Computed values

| formula | symmetry | case | theory | remark | result |
|---|---|---|---|---|---|
| tetragonal Zn2RhY3 | P4/mmm | neutral V_Y defect (14-fold site), 24 atoms per supercell, pure elements as reference | MS1 | doubtful: it includes the strain energy of another functional's geometry | formation energy E_f 2.45 eV |
| tetragonal CdCsAs | P4/nmm | - | r²SCAN | - | volume per atom 31.9 Å3/atom |